| formula | space group | theory | cell volume per atom [Å^3/atom] |
|---|---|---|---|
| orthorhombic NiRu₇Si₁₂ | C222, no. 21 | MACE-MPA-0 (machine-learned potential) | 13.7 |